According to DFT-HSE06, TlAlO2 (space group R32) has a computed smallest direct band-gap energy E_g,dir of 3.76 eV, a computed energy gap including spin-orbit interaction of 3.17 eV and a computed SOC-corrected minimum direct gap of 3.50 eV.